According to r2SCAN+rVV10, a Cl atom (bonded to 3 Ir of the surface) of reacted BCl3 (split into BCl2 (on Ir) and Cl (on Ir)) on bare Ir(111) (coverage 0.98 per nm²) (remark: other products may be lower) has a closest Cl–Ir contact distance to the surface of 2.48 Å, a d_max(Cl–Ir_surf) of 2.50 Å and a perpendicular height above the outermost heavy atom of the adsorbate-free substrate of 1.9 Å.